Simulation summary

RPBE//rev-vdW-DF2 predicts that the reaction CCCC* → 2 C2* on Al/Sc-terminated Al3Sc(111) (remark: not checked against measurements; the surface itself rearranges) has a surface reaction energy ΔE, each adsorbate in its own cell of -0.21 eV. rev-vdW-DF2 gives the reaction ZnCl* + H* → Zn* + HCl* on Co(0001) (remark: this method puts whole depositions too far uphill) a surface reaction energy ΔE, each adsorbate in its own cell of 1.51 eV. RPBE//rev-vdW-DF2 gives cyclo[C(CHCH3)CHCH(O)CHCH]_ads → cyclo[C(CCH3)CHCH(O)CHCH]_ads + H_ads at the ruthenium (10-11) surface (remark: not checked against measurements) a surface reaction energy ΔE, each adsorbate in its own cell of -0.20 eV. RPBE//rev-vdW-DF2 gives CH3C(O)CHC(CH2)O ligand transfer from adsorbed Cu(CH3C(O)CHC(CH2)O)(acac) to the Cu(111) surface leaving adsorbed Cu(acac) (acac: acetylacetonate) (remark: this method puts whole depositions too far uphill) a surface reaction energy ΔE, each adsorbate in its own cell of -0.19 eV. r2SCAN+rVV10//rev-vdW-DF2 predicts that Al(CH3)ClF* -> Al(CH3)F* + Cl* on γ-TiAl(110) with Al termination (remark: this method puts whole depositions too far uphill; the slab's lower magnetic state isn't used) has a surface reaction energy ΔE, each adsorbate in its own cell of 0.27 eV. rev-vdW-DF2 predicts that Mo(H2O)(NH2)* → Mo(NH2)* + H2O* on the Mo/N-terminated β-Mo2N(001) surface (remark: this method puts whole depositions too far uphill) has a surface reaction energy ΔE, each adsorbate in its own cell of 0.22 eV. rev-vdW-DF2 gives the reaction CH2C(O)CHCHCHCH* + O* → CHCHCHCHC(CH)O* + OH* on the Ir(211) surface (remark: not checked against measurements) a surface reaction energy ΔE, each adsorbate in its own cell of -0.02 eV. r2SCAN+rVV10//rev-vdW-DF2 predicts that SiCl2SiCl3(ads) → SiCl3(ads) + SiCl2(ads) on Mo3Si(110) with Si termination (remark: not checked against measurements) has a surface reaction energy ΔE, each adsorbate in its own cell of -0.56 eV. ωB97M-V//r2SCAN+rVV10 predicts that the reaction Hf(NMe2)4 → HfC8H24N4(H)* (in which the surface's O-H bond parts, with what it took from the surface in brackets; Hf(NMe2)4 = tetrakis(dimethylamido)hafnium) at a full inhibitor layer of methoxytrimethylsilane (bound by SiMe3(OMe) + H* → SiC3H9* + CH4O; 2.5 per nm²) on amorphous HfO2 surface with an OH density of 6.7 nm⁻² (1.19 nm² supercell) (remark: not checked against measurements; a product has no bond to the surface, and might desorb; one patch of a glass that a learned potential made) has an E(adsorbed products) − E(separated reactants) of -0.90 eV. rev-vdW-DF2//r2SCAN+rVV10 predicts that the reaction SiCl2(g) → SiCl2* (addition to dangling bonds; the Si atom bridges the two sites) at the two atoms of the upper terrace's last dimer (bare Si and bare Si) on rebonded SB steps on clean Si(001)-(2×1) (4.73 nm² surface cell) (remark: not checked against measurements; the steps were kept buckled, though a level form with spins is lower in some methods) has an E_rxn (product vs. separated reactants) of -2.24 eV. RPBE//rev-vdW-DF2 predicts that the reaction RhCl(PF3)2* + Al* → Rh(PF3)2* + AlCl* on the Rh(211) surface (remark: this method puts whole depositions too far uphill; a bond is so stretched that an adsorbate may be little more than its pieces) has a surface reaction energy ΔE, each adsorbate in its own cell of -0.99 eV. RPBE//rev-vdW-DF2 gives the surface reaction SiHI3_ads → SiI3_ads + H_ads on CoSi(100), Co/Si termination (remark: not checked against measurements; an adsorbate has partly split) a surface reaction energy ΔE, each adsorbate in its own cell of -0.24 eV. r2SCAN+rVV10//rev-vdW-DF2 gives the reaction Al(N(CH3)2)(Me-amd)* → Al(Me-amd)* + N(CH3)2* on Al-terminated RuAl(100) (Me-amd: N,N'-dimethylacetamidinate) (remark: this method puts whole depositions too far uphill) a surface reaction energy ΔE, each adsorbate in its own cell of 0.84 eV. r2SCAN+rVV10 predicts that the etch step *MoF + *F → MoF2(g) (the Mo is an adatom, and takes F from the terrace) on F-covered Mo(110) (0.9 F atoms per nm² on the terrace) (1.12 nm² surface cell) (remark: not checked against measurements; the open-shell product is less sure) has a reaction energy to the separated products of 4.93 eV, a desorption energy (E_des) of the gas-phase product of 4.51 eV and an E_des (from the most stable adsorbed form found) of 5.20 eV. optB88-vdW//rev-vdW-DF2 predicts that the reaction SiO* → O* + Si* on Ni-terminated δ-Ni2Si(100) (axes b < a < c) (remark: not checked against measurements; the surface itself rearranges) has a surface reaction energy ΔE, each adsorbate in its own cell of 0.22 eV. r2SCAN+rVV10//rev-vdW-DF2 predicts that EtCp–SiI3 bond cleavage in adsorbed cyclo[C(CH2CH3)(SiI3)CHCHCHCH] on Si-terminated NiSi2(111) (both fragments adsorbed) (remark: not checked against measurements) has a surface reaction energy ΔE, each adsorbate in its own cell of -1.18 eV.